| Formula | System | Functional | qB(reacting Co, TS) from Bader charge analysis [e] | qB(reacting C, TS) from Bader charge analysis [e] | qB(reacting H, TS) from Bader charge analysis [e] |
|---|---|---|---|---|---|
| Co (0001), bare | reaction CoCp(CO)2 → C7H4CoO2* + H* (by C-H scission; CoCp(CO)2 = dicarbonyl(cyclopentadienyl)cobalt), 0.84 nm² cell | r2SCAN+rVV10 | 0.12 | -0.27 | -0.09 |